DFT results

r²SCAN+rVV10 gives a nickel-for-iridium substitution (Ni_Ir) in Hf2MnIr [P4/mmm] (1 in 8) a substitution energy of 1.26 eV. rev-vdW-DF2 gives a cadmium-for-aluminum substitution (Cd_Al) in YAlGe [I4/mmm] (1 in 10) (remark: doubtful: it includes the strain energy of another functional's geometry) a substitution energy of 0.29 eV. DFT-r2SCAN gives a bismuth-for-sulfur substitution (Bi_S) (site 1 of 3) in a sheet of ZrSnTeS3 (1 in 18) (remark: doubtful) a substitution energy of 2.41 eV. PET-MAD-S 1.6 (machine-learned potential) predicts that Sr substituting for Ta (site 1 of 2) in 6R-TaSe2 [R3m] (1 in 8) (remark: doubtful: it includes the strain energy of another functional's geometry) has a substitution energy of 0.79 eV. MACE-MPA-0+D3(BJ) (machine-learned potential) predicts that an antimony-for-tin substitution (Sb_Sn) (site 2 of 3) in HfSn3S8 [Pm] (1 in 6) has a substitution energy of 0.72 eV. DFT-PBEsol gives a copper-for-nickel substitution (Cu_Ni) in Nb3Ni [Pm-3n] (1 in 8) a substitution energy of 0.55 eV. DFT-r2SCAN gives a germanium-for-antimony substitution (Ge_Sb) in GaAl3N2Sb2 [Cmm2] (1 in 8) a substitution energy of 0.26 eV. r²SCAN-L predicts that an iridium-for-silicon substitution (Ir_Si) in Fe3Si [Fm-3m] (1 in 8) (remark: doubtful: it includes the strain energy of another functional's geometry) has a substitution energy of 1.12 eV. PET-MAD-S 1.6 (machine-learned potential) gives a lutetium-for-barium substitution (Lu_Ba) in BaLaSi2 [P21/m] (1 in 8) a substitution energy of 0.63 eV. MACE-MPA-0 (machine-learned potential) gives a zinc-for-mercury substitution (Zn_Hg) (site 1 of 3) in Cd5Hg3Se4Te4 [Pm] (1 in 6) a substitution energy of -0.69 eV. DFT-r2SCAN predicts that a zinc-for-gallium substitution (Zn_Ga) in Sc3GaCN [P-3m1] (1 in 6) has a substitution energy of 0.72 eV. MACE-MPA-0 (machine-learned potential) predicts that a sodium-for-strontium substitution (Na_Sr) (12-fold site) in n = 2 Ruddlesden–Popper Sr3Ti2O7 (1 in 6) has a substitution energy of 4.10 eV. DFT-r2SCAN predicts that a phosphorus-for-tellurium substitution (P_Te) in La5InTe4 [I4/m] (1 in 16) has a substitution energy of 0.11 eV. DFT-r2SCAN gives a rhenium-for-indium substitution (Re_In) in InSb [P3m1] (1 in 18) a substitution energy of 3.60 eV. MACE-MPA-0 (machine-learned potential) predicts that a germanium-for-carbon substitution (Ge_C) in Sc4C3 [I-43d] (1 in 12) has a substitution energy of 0.77 eV. vdW-DF3-opt2 predicts that a gold-for-rhodium substitution (Au_Rh) (4-fold site) in La2Rh3PtP4 [C222] (1 in 9) (remark: doubtful: it includes the strain energy of another functional's geometry) has a substitution energy of 0.69 eV. DFT-HSE06 predicts that Ga substituting for Si (site 2 of 3) in WGeSi [Fmm2] (1 in 12) has a substitution energy of 0.37 eV. PET-OMat-S+D3(BJ) (machine-learned potential) gives a germanium-for-gallium substitution (Ge_Ga) (4-fold site) in KGa3 [F222] (1 in 18) a substitution energy of 0.17 eV. r²SCAN+SOC predicts that a lead-for-barium substitution (Pb_Ba) in ordered Ba0.25Sr0.75O [Cmmm] (1 in 4) has a substitution energy of 3.30 eV. r²SCAN+rVV10 predicts that I substituting for Se in Zr3S5Se [P1] (1 in 4) (remark: doubtful) has a substitution energy of 0.19 eV. PET-OMat-S (machine-learned potential) predicts that a sulfur-for-antimony substitution (S_Sb) in Ga5PAs3Sb [Cm] (1 in 5) has a substitution energy of -0.76 eV. DFT-HSE06 gives an indium-for-copper substitution (In_Cu) in chalcopyrite CuAlS2 [I-42d] (1 in 8) (remark: doubtful: it includes the strain energy of another functional's geometry) a substitution energy of 2.41 eV. PET-OMat-S (machine-learned potential) gives Sc substituting for Ca in Ba2CaAl2P4 [P-1] (1 in 4) a substitution energy of -0.17 eV. r²SCAN+rVV10 gives a nickel-for-copper substitution (Ni_Cu) in Pt7Cu2 [P-31m] (1 in 6) (remark: doubtful: it includes the strain energy of another functional's geometry) a substitution energy of 0.10 eV.